First-principles data

formula, space group, system, method, remark, result
gas-phase reaction RuH2(PF3)4 + NH3 → RuH(NH2)(PF3)4 + H2, -, -, ωB97M(2)//PBE0-D3(BJ), "not checked against measurements; a species has a lower, rearranged form", ΔrH(298 K) 195.4 kJ/mol
α-cristobalite SiO2(101) with 4.9 single silanols per nm², -, "Sn atom (in C4H13N2Sn; bonded to H and 2 N, and to O of the surface) of the adsorbed product of the step O-Sn(NMe2)3* → O-SnH(NMe2)2* + MeN=CH2 (earlier: Sn(NMe2)4 binds at O-H and loses NMe2 as HNMe2), coverage 0.61 per nm²", r2SCAN ΔSCF on r2SCAN+rVV10 geometries, not checked against measurements; the product may have lower forms, core-level Sn 3d5/2 binding-energy shift (relative to Sn bonded to 4 N in gaseous Sn(NMe2)4) 1.66 eV; initial-state part of the Sn 3d5/2 shift (relative to Sn bonded to 4 N in gaseous Sn(NMe2)4) 1.98 eV; final-state (screening) part of the Sn 3d5/2 shift (relative to Sn bonded to 4 N in gaseous Sn(NMe2)4) -0.32 eV
electron-capture-induced dissociation of vapor-phase Ru(OH) into OH and Ru⁻, -, -, B2GP-PLYP-D3(BJ)//ωB97X-D3(BJ), not checked against measurements; an atom's spin-orbit lowering may be too small, thermodynamic threshold energy at 0 K 2.40 eV
a-In–Ga–Zn–O with cation ratio In:Ga:Zn = 4:2:3, -, "O atom (bonded to 3 In and 1 Zn; 2.84 Å from the defect) at an O vacancy (charge +2; the missing O was bonded to 2 In and 1 Zn; nearest metals Zn at 2.0 Å, In at 2.4 Å, In at 2.6 Å, In at 3.1 Å and Zn at 3.1 Å)", r²SCAN, "not checked against measurements; a learned potential made the glass; without the cell's charged background, about 0.2 eV higher per unit of positive charge; with the core hole its sign may differ", "O 1s XPS binding energy shift (initial-state approximation) referenced to the mean of all O sites in the defect-free film 0.97 eV; O 1s binding energy shift without final-state effects, relative to the same atom in the absence of the defect 0.45 eV"
the reaction H2O* + O* → 2 OH* on Pt(111), -, -, r2SCAN+rVV10//rev-vdW-DF2, the same calculation in rev-vdW-DF2 missed its lab check; the top lies below the separated reactants or products, energy barrier measured from the isolated adsorbed reactants 0.36 eV
first transition state encountered when liquid water cleaves the Si-Ge bond of Si(GeH₃)(OH)₂-GeH₃ (a cluster representing SiGe), -, "3 further explicit waters, in pure water, associative path; at this point: Si-O forms and H transfer", ωB97M-V/SMD//B3LYP-D4, -, Wiberg index of the scissile Si–Ge bond to the leaving group 0.68; intrinsic atomic orbital partial charge on the central silicon atom 1.30 e; intrinsic atomic orbital (IAO) charge of the departing germanium -0.07 e; Wiberg bond index of the forming Si–O bond 0.47
a single Na adatom on Cu(100), -, -, RPBE, the same calculation in r2SCAN+rVV10 missed its lab check on barriers, minimum activation energy for surface diffusion by hopping 0.084 eV
HfO2, Pca21, "C on O's site next to Sc on Hf's site, charge -1, at a 3-fold site of O, C1 symmetry, local vibrational mode: the only one", r²SCAN, "its lab check passed, but had no case like this; the structure may be metastable in r2SCAN; may lie within the host's longitudinal optical band", harmonic vibrational wavenumber 802 cm-1; harmonic wavenumber after ¹⁶O → ¹⁸O isotopic substitution of one oxygen atom 1.55 Å from the defect's carbon 797 cm-1
gas-phase silylation SiH2Cl2 + SiH2Cl2 → SiH2ClSiHCl2 + HCl, -, -, r2SCAN-D4//ωB97X-D3(BJ), not checked against measurements, reaction enthalpy ΔH_r (298 K) 97.9 kJ/mol
reaction SeO₃(g) → SeO₂(g) + O(g), -, -, B2GP-PLYP-D3(BJ)//ωB97X-D3(BJ), not checked against measurements, bond dissociation energy (BDE) at 0 K 1.93 eV
the gas-phase dissociative electron attachment e⁻ + ScH3 → ScH2⁻ + H, -, -, ωB97M-V//ωB97X-D3(BJ), not checked against measurements; spin-contaminated, thermodynamic threshold energy at 0 K 2.34 eV
gaseous NbF3Cl2, -, name: dichlorotrifluoroniobium, ωB97M-V without VV10//ωB97X-D3(BJ), -, dipole moment 0.63 D
"InGaZnO₄ (amorphous, quench rate = 270 K/ps)", -, "O atom (bonded to 1 In, 1 Ga and 2 Zn; 2.87 Å from the defect) at an O vacancy holding one H (charge -1; as H on metal; the missing O was bonded to 1 In, 1 Ga and 2 Zn; nearest metals Ga at 1.9 Å, Zn at 2.1 Å, In at 2.3 Å, Ga at 2.4 Å and Zn at 2.5 Å)", r²SCAN, "not checked against measurements; a learned potential made the glass; metals trap two of the electrons, and in HSE06 such forms are almost never as stable as charge +1; without the cell's charged background, about 0.2 eV higher per unit of positive charge; with the core hole its sign may differ", "O 1s XPS binding energy shift (initial-state approximation) referenced to the mean of all O sites in the defect-free film 0.32 eV; O 1s binding energy shift without final-state effects, relative to the same atom in the absence of the defect 0.01 eV"
free pair of neutral hydrogen and bromine atoms, -, "energy: CM frame, scattering: classical, potential: repulsive part, state: lowest found", scalar-relativistic CCSD(T), not checked against measurements, σ_m at 100 eV 0.921 Å²; σ_m at 300 eV 0.404 Å²; σ_m at 1000 eV 0.141 Å²; σ_m at 3000 eV 0.0450 Å²
Ru(chd)(CO)3 adsorbed on Al-terminated RuAl(100) precovered with 14.9 Al per nm², -, "1.61 nm² cell, chd: 1,3-cyclohexadiene", rev-vdW-DF2, this method missed its lab check on clean surfaces; the surface itself rearranges; the layer is metastable, E_ad (negative = bound) -1.03 eV
an adlayer of atomic N on N-terminated ε-TaN(10-11), -, 1.12 nm² cell, rev-vdW-DF2, "the surface itself rearranges; a forced packing, past saturation", "work function Φ at 11.6 nm⁻² 5.51 eV; mean net charge per adsorbate from Bader analysis, coverage 11.6 per nm² -0.98 e"
reactant complex of the gas-phase silylation Ni(tmeda)Cl2 + Si2H6 → Ni(tmeda)(SiH3)Cl + SiH3Cl, -, triplet; tmeda: tetramethylethylenediamine, ωB97X-V, -, sum of Hirshfeld atomic charges Σq over the fragment from reactant 1 0.07 e; sum of atomic spin populations over the first reactant 1.95
cleavage of the Si–N bond by aqueous HF₂⁻ in the Si(OH)₃-N(CH₃)₂ cluster model of SiCN, -, "associative pathway, 3 additional explicit waters, etchant concentration 1 mol/L", ωB97M-V/SMD//B3LYP-D4, this method missed its lab check, "G(reactant complex) − G(separated reactants) at 25 °C -8.5 kJ/mol; G_rel of the 1st TS (forming Si–F bond, 25 °C, zero at separated reactants) 14.7 kJ/mol; ΔG of the adduct intermediate with respect to the separate reactants at 25 °C -45.0 kJ/mol; ΔG‡ of the second TS (Si–N scission with H transfer, 25 °C) measured from the separated reactants -36.7 kJ/mol; G_rel of the product complex (25 °C, reference: infinitely separated reactants) -70.4 kJ/mol"
gas-phase ion-pair formation e⁻ + NEtMe2 → NEtMe⁺ (rearranged) + CH3⁻ + e⁻, -, parent molecule: ethyldimethylamine, PBE0-D3(BJ)//ωB97X-D3(BJ), not checked against measurements, thermodynamic threshold energy at 0 K 8.46 eV
Mo(NH₂)Cl(ad) → Mo(HCl)(NH)(ad) step on the Mo/N termination of β-Mo₂N(001), -, -, rev-vdW-DF2, this method missed its lab check; the program warned about an electronic state, activation barrier relative to the adsorbed reactant 2.69 eV
a-In–Ga–Zn–O with cation ratio In:Ga:Zn = 5:1:6, -, "In atom (bonded to 5 O; 3.97 Å from the defect) at an O vacancy holding one H (charge +1; as H on metal; the missing O was bonded to 3 In; nearest metals In at 2.1 Å, In at 2.3 Å, In at 2.6 Å, In at 2.9 Å and In at 3.3 Å)", LAK on r2SCAN geometries, "such values missed their lab check, which had only other elements; a learned potential made the glass", C_Q(¹¹⁵In) 156 MHz
ferroelectric orthorhombic (Pca2_1) Hf₀.₅Zr₀.₅O₂ with 3.12% uncompensated oxygen vacancies (per O site), -, "(111) film, ε_xx = ε_yy = 0%, single SQS cell (Hf₁₆Zr₁₆O₆₂)", LDA, not checked against measurements, "mean static dielectric constant at fixed strain 22.8; clamped out-of-plane dielectric constant of the film (static) 22.7; ⟨ε_∞⟩ 5.83; ε_a at fixed strain (static, long axis) 20.5; strain-clamped static dielectric constant ε_bb 24.9; clamped static relative permittivity along the polar axis c 22.9"
zinc-blende InP, F-43m, "Ga on In's site next to a vacancy of In, in the lowest form on its migration path", HSE06, the same calculation in r2SCAN missed its lab check, "relaxation volume at charge -3, Fermi level at the top of the valence band -29.5 Å3; relaxation volume at charge -3, Fermi level at the bottom of the conduction band -72.0 Å3"
an isolated pair of neutral Ti and Ba atoms, -, "lowest electronic state found, spin-unrestricted", scalar-relativistic LDA, unlike r2SCAN's, difference between the numbers of majority- and minority-spin electrons at 2 Å 0.00
the reaction Ti(CH3)Br3* → TiBr3* + CH3* on Al-terminated Al3Ti(110), -, -, harmonic transition-state theory on rev-vdW-DF2, "this method missed its lab check on barriers; a stray imaginary mode, so a lower structure may lie near; no saddle was found on the path", base-10 logarithm of the forward reaction rate constant in s⁻¹ at 200 °C 9.3; base-10 logarithm of the forward reaction rate constant in s⁻¹ at 300 °C 10.3; base-10 logarithm of the forward reaction rate constant in s⁻¹ at 400 °C 11.1
N₂O on Si(100)-(2×1) bearing a NH₂–H pair on every dimer in the same-side (non-alternating) arrangement along the row, -, "coverage 0.85 per nm², reacted: split into N2 (unbound) and O (on Si), 1 N-O bond opened", ωB97M-V//r2SCAN+rVV10, not checked against measurements; other products may be lower, adsorption energy of the reacted state relative to the gas-phase molecule (negative if exothermic) -5.60 eV
gallium(III) phosphide, F-43m, "(110) antiphase boundary, with in-plane displacement from the ideal configuration, normal strain ε_⊥ = +3%, including work against constant σ_⊥, fault repeat distance 30 Å", r²SCAN, not checked against measurements, computed E_g without the fault 1.641 eV
a-In–Ga–Zn–O with cation ratio In:Ga:Zn = 10:1:1, -, "O atom (bonded to 3 In and 1 Zn; 3.31 Å from the defect) at an O vacancy holding one H (charge +1; as H on metal; the missing O was bonded to 2 In and 1 Ga; nearest metals Ga at 2.0 Å, In at 2.4 Å, In at 2.7 Å, In at 3.1 Å and In at 3.3 Å)", HSE06 on r2SCAN geometries, such values missed their lab check; a learned potential made the glass, ¹⁷O NMR quadrupolar coupling parameter C_Q 1.61 MHz
V_N defect in the vicinity of the interface between hBN and the MoS₂ monolayer, -, "1.8 Å into the h-BN from interface 1, total charge +2, reaction: H in the N vacancy → the vacancy + H on a nearby anion", HISS, one path at one site in one model; not checked against measurements, ΔE = E_final − E_initial 0.84 eV
the gas-phase dissociative electron attachment e⁻ + SiMe3(NCO) → SiMe3 + NCO⁻, -, -, r2SCAN-D4//ωB97X-D3(BJ), not checked against measurements, thermodynamic threshold energy at 0 K 1.79 eV
wet-etch step in which aqueous HF₂⁻ breaks the Si(OH)F-Si bond on a Si(100)-like edge of the H-capped Si10 cage, -, "associative pathway, 3 additional explicit waters, etchant concentration 1 mol/L", ωB97M-V/C-PCM//B3LYP-D4, this method missed its lab check, Gibbs energy of activation at 25 °C taken as the largest increase from the reactants or any preceding minimum 26.5 kJ/mol; log10 of the reaction rate per bond in 1/s from the Eyring equation at 25 °C with 1 M etchant 8.2
single K atom on freestanding monolayer 1H-WSe₂ with a V_W defect, -, -, RPBE on r2SCAN+rVV10 geometries, not checked against measurements, "out-of-plane diffusion barrier across the sheet from the top side, from the landing site 2.93 eV; ΔE‡ for upward passage through the sheet, relative to the landing site on the lower face 2.93 eV"